* amorphous SiO2 with 4.1 OH/nm², reaction O-[C4H12NSi]* + MoO2Br2 → O-MoOBr2(O[C4H12NSi])* at a full inhibitor layer of bis(dimethylamino)dimethylsilane (bound by SiMe2(NMe2)2 + H* → SiC4H12N* + C2H7N; 2.1 per nm²), less one molecule per cell,, 1.45 nm² cell: HSE06-D3(BJ)//r²SCAN+rVV10 (remark: not checked against measurements; an unconfirmed saddle; one patch of a glass that a learned potential made; the reference layer relaxed to a lower form; the slab has a lower form) energy of the transition state with respect to the separated reactants 0.94 eV, energy barrier with respect to the adsorbed state 1.73 eV